DFT results

C adatom overlayer on Al/Rh-terminated RhAl(110), simulation cell of 1.01 nm² in the surface plane by rev-vdW-DF2 (remark: the surface itself rearranges; at best metastable in rev-vdW-DF2) => work function Φ at 7.9 nm⁻² 5.12 eV, average Bader charge per adsorbate at a coverage of 7.9 nm⁻² -1.36 e, work function Φ at 10.9 nm⁻² 4.58 eV, average Bader charge per adsorbate at a coverage of 10.9 nm⁻² -1.46 e, work function Φ at 11.9 nm⁻² 4.40 eV, average Bader charge per adsorbate at a coverage of 11.9 nm⁻² -1.41 e
NH2* on Si-terminated tetragonal WSi2(112), simulation cell of 1.24 nm² in the surface plane by rev-vdW-DF2 (remark: the surface itself rearranges; may be far too high, as forms that rebuild the surface were set aside) => work function Φ at 16.9 nm⁻² 2.26 eV, average Bader charge per adsorbate at a coverage of 16.9 nm⁻² -0.76 e
an adlayer of CN on Rh(211), 1.07 nm² cell by rev-vdW-DF2 => work function Φ at 9.4 nm⁻² 7.64 eV, average Bader charge per adsorbate at a coverage of 9.4 nm⁻² -0.52 e, work function Φ at 10.3 nm⁻² 7.96 eV, average Bader charge per adsorbate at a coverage of 10.3 nm⁻² -0.49 e, work function Φ at 11.2 nm⁻² 8.18 eV, average Bader charge per adsorbate at a coverage of 11.2 nm⁻² -0.45 e
C adatom overlayer on Al/Ru-terminated RuAl(110), simulation cell of 1.01 nm² in the surface plane by rev-vdW-DF2 (remark: the surface itself rearranges; at best metastable in rev-vdW-DF2) => work function Φ at 11.8 nm⁻² 4.65 eV, average Bader charge per adsorbate at a coverage of 11.8 nm⁻² -1.38 e
molybdenum disilicide (MoSi2) in I4/mmm, isolated [001] nanowire with a diameter of 1.02 nm, made, 48 atoms per unit cell, composition Mo16Si32 by PBEsol on rescaled r²SCAN geometries (remark: this method missed its lab check on elements' work functions) => electron work function 4.37 eV
NiAl in Pm-3m, free-standing 1.71 nm diameter [100] nanowire, 56 atoms per repeat, as Al28Ni28 by PBEsol on rescaled r²SCAN geometries (remark: this method missed its lab check on elements' work functions) => electron work function 4.58 eV
CoSi in P213, free-standing 0.76 nm thick (111) film, 12 atomic layers, unlike faces with the top one Co-terminated and cut 0.71 Å above the next Si layer by r2SCAN meta-GGA (remark: this method missed its lab check on elements' work functions; magnetic here, unlike the bulk, perhaps spuriously) => work function Φ averaged over both faces 4.87 eV
(2×2)-O/Ru(0001) (1/4 ML O, hcp) with an additional 11.9 F nm⁻² adsorbed, lateral cell area of 1.01 nm² by rev-vdW-DF2//r²SCAN+rVV10 (remark: a rebuilt layer, which a real surface needn't reach; r2SCAN+rVV10 missed its lab check on level shifts) => φ 7.73 eV, work function shift with respect to the unmodified surface 2.29 eV
N-terminated (10-11) surface of ε-phase TaN with a layer of adsorbed I atoms, simulation cell of 1.12 nm² in the surface plane by rev-vdW-DF2 => work function Φ at 6.3 nm⁻² 4.96 eV, average Bader charge per adsorbate at a coverage of 6.3 nm⁻² -0.40 e
molybdenum (Mo) in Im-3m, isolated [111] nanowire with a diameter of 0.86 nm, made, 10 atoms per unit cell by RPBE on rescaled r²SCAN geometries (remark: this method missed its lab check on elements' work functions) => electron work function 3.88 eV
adlayer of CH3CH(CH2)CH3 on the Al-terminated (110) surface of Al3Ti, simulation cell of 1.4 nm² in the surface plane by rev-vdW-DF2 (remark: lies above a mixture of thinner and denser layers in rev-vdW-DF2) => work function Φ at 1.4 nm⁻² 4.31 eV, average Bader charge per adsorbate at a coverage of 1.4 nm⁻² -0.70 e, work function Φ at 2.1 nm⁻² 4.27 eV, average Bader charge per adsorbate at a coverage of 2.1 nm⁻² -0.70 e
gold (Au) in Fm-3m, self-supporting film (orientation (111), thickness 2.38 nm), thickness of 10 atomic planes by r2SCAN meta-GGA (remark: this method missed its lab check on elements' work functions) => electron work function 5.15 eV
PtAl in P213, isolated [110] nanowire with a diameter of 0.46 nm, made, 8 atoms per unit cell, composition Al4Pt4 by RPBE on rescaled r²SCAN geometries (remark: this method missed its lab check on elements' work functions; partly reconstructed from the ideal cut; counted from a Fermi level inside its gap) => electron work function 4.42 eV
cobalt disilicide (CoSi2) in Fm-3m, isolated [100] nanowire with a diameter of 0.6 nm, made, 12 atoms per unit cell, composition Co4Si8 by PBEsol on rescaled r²SCAN geometries (remark: this method missed its lab check on elements' work functions; partly reconstructed from the ideal cut) => electron work function 4.42 eV
adlayer of SiH on the Si-terminated (111) surface of NiSi2, simulation cell of 1.15 nm² in the surface plane by rev-vdW-DF2 (remark: the surface itself rearranges) => work function Φ at 7.8 nm⁻² 4.43 eV, average Bader charge per adsorbate at a coverage of 7.8 nm⁻² 0.06 e
an adlayer of atomic O on Pt(111), 1.29 nm² cell by rev-vdW-DF2 => work function Φ at 7.0 nm⁻² 6.27 eV, average Bader charge per adsorbate at a coverage of 7.0 nm⁻² -0.68 e, work function Φ at 9.3 nm⁻² 6.40 eV, average Bader charge per adsorbate at a coverage of 9.3 nm⁻² -0.67 e, work function Φ at 14.8 nm⁻² 6.67 eV, average Bader charge per adsorbate at a coverage of 14.8 nm⁻² -0.64 e
layer of N adatoms on Si-terminated RhSi (011) (MnP-type, axes b < a < c), simulation cell of 1.58 nm² in the surface plane by rev-vdW-DF2 => work function Φ at 0.6 nm⁻² 4.88 eV, average Bader charge per adsorbate at a coverage of 0.6 nm⁻² -1.63 e
MoP in P-6m2, free-standing 0.8 nm thick (0001) film, 5 atomic layers, both faces Mo-terminated by RPBE on rescaled r²SCAN geometries (remark: this method missed its lab check on elements' work functions) => electron work function 3.95 eV
initially bare Cu(110), after adsorbing 16.7 O per nm², 0.72 nm² cell by r²SCAN+rVV10 (remark: a rebuilt layer, which a real surface needn't reach; r2SCAN+rVV10's magnetism here may be an artefact; this method missed its lab check on level shifts) => φ 5.34 eV, work function shift with respect to the unmodified surface 0.80 eV
tantalum phosphide (TaP) in I41md, isolated [100] nanowire with a diameter of 1.2 nm, made, 24 atoms per unit cell, composition Ta12P12 by r2SCAN meta-GGA (remark: this method missed its lab check on elements' work functions; magnetic here, unlike the bulk, perhaps spuriously; not relaxed again in its lowest spin state) => electron work function 4.48 eV
atomic carbon adsorbed as a layer on Ir(211), simulation cell of 1.09 nm² in the surface plane by rev-vdW-DF2 (remark: lies above a mixture of thinner and denser layers in rev-vdW-DF2) => work function Φ at 6.4 nm⁻² 5.86 eV, average Bader charge per adsorbate at a coverage of 6.4 nm⁻² -0.49 e
elemental silver (Ag) in Fm-3m, isolated [100] nanowire with a diameter of 0.46 nm, made, 4 atoms per unit cell by RPBE on rescaled r²SCAN geometries (remark: this method missed its lab check on elements' work functions) => electron work function 4.10 eV
niobium arsenide (NbAs) in I41md, self-supporting film (orientation (001), thickness 0.59 nm), Nb-terminated upper face, dissimilar lower face, 4 atomic layers by PBEsol on rescaled r²SCAN geometries (remark: this method missed its lab check on elements' work functions) => work function Φ averaged over both faces 4.48 eV
nickel monosilicide (NiSi) in Pnma, self-supporting film (orientation (010), thickness 0.83 nm), thickness of 5 atomic planes by RPBE on rescaled r²SCAN geometries (remark: this method missed its lab check on elements' work functions) => electron work function 4.68 eV
surface-bound CHC on the mixed Al/Ir-terminated (110) plane of IrAl, simulation cell of 1.02 nm² in the surface plane by rev-vdW-DF2 => work function Φ at 6.8 nm⁻² 3.92 eV, average Bader charge per adsorbate at a coverage of 6.8 nm⁻² -0.90 e, work function Φ at 7.8 nm⁻² 3.74 eV, average Bader charge per adsorbate at a coverage of 7.8 nm⁻² -0.79 e, work function Φ at 8.8 nm⁻² 3.82 eV, average Bader charge per adsorbate at a coverage of 8.8 nm⁻² -0.70 e
Al(110) + 4.4 Br/nm² (adsorbed on the bare surface), lateral cell area of 0.90 nm² by rev-vdW-DF2//r²SCAN+rVV10 (remark: r2SCAN+rVV10 missed its lab check on level shifts) => φ 5.07 eV, work function shift with respect to the unmodified surface 0.81 eV
epitaxial Cu film lattice-matched in plane to the bare MgO(100) substrate, 2 monolayers by r²SCAN+rVV10 => E_vac − EF 3.77 eV, shortest adlayer–O(substrate) interatomic distance, first adlayer 2.09 Å, Bader charge q per atom, first atomic layer -0.02 e, absolute Hirshfeld spin moment per atom of the top layer 0.00 μB, top-layer d-band centroid relative to the Fermi energy -2.46 eV
titanium disilicide (TiSi2) in Fddd, self-supporting film (orientation (010), thickness 0.41 nm), 6-atomic-layer slab, Si termination on both sides, each truncated 0.72 Å above the underlying Ti layer, axes chosen so that a < b < c by PBEsol on rescaled r²SCAN geometries (remark: this method missed its lab check on elements' work functions; partly reconstructed from the ideal cut) => electron work function 4.46 eV
an adlayer of SiH3 on Si-terminated IrSi(011) (axes b < a < c), 1.57 nm² cell by rev-vdW-DF2 (remark: at best metastable in rev-vdW-DF2) => work function Φ at 0.6 nm⁻² 4.83 eV, average Bader charge per adsorbate at a coverage of 0.6 nm⁻² 0.49 e, work function Φ at 5.7 nm⁻² 4.38 eV, average Bader charge per adsorbate at a coverage of 5.7 nm⁻² 0.23 e, work function Φ at 6.4 nm⁻² 4.53 eV, average Bader charge per adsorbate at a coverage of 6.4 nm⁻² 0.20 e
SiCl overlayer on ZrSi2(021) (Si termination, c < a < b), simulation cell of 0.92 nm² in the surface plane by rev-vdW-DF2 => work function Φ at 1.1 nm⁻² 5.09 eV, average Bader charge per adsorbate at a coverage of 1.1 nm⁻² -0.30 e, work function Φ at 2.2 nm⁻² 5.20 eV, average Bader charge per adsorbate at a coverage of 2.2 nm⁻² -0.35 e, work function Φ at 3.3 nm⁻² 5.18 eV, average Bader charge per adsorbate at a coverage of 3.3 nm⁻² -0.40 e
an adlayer of NH2 on Mo/N-terminated β-Mo2N(001), 1.08 nm² cell by rev-vdW-DF2 => work function Φ at 0.9 nm⁻² 3.92 eV, average Bader charge per adsorbate at a coverage of 0.9 nm⁻² -0.49 e, work function Φ at 3.7 nm⁻² 3.27 eV, average Bader charge per adsorbate at a coverage of 3.7 nm⁻² -0.51 e, work function Φ at 5.6 nm⁻² 2.84 eV, average Bader charge per adsorbate at a coverage of 5.6 nm⁻² -0.52 e
pseudomorphic Os film on Pd(111), 3 monolayers by r²SCAN+rVV10 (remark: the program warned about an electronic state; the slab's magnetism may be an artefact) => E_vac − EF 5.42 eV, shortest adlayer–Pd(substrate) interatomic distance, first adlayer 2.73 Å, Bader charge q per atom, first atomic layer 0.04 e, absolute Hirshfeld spin moment per atom of the top layer 0.01 μB, top-layer d-band centroid relative to the Fermi energy -1.65 eV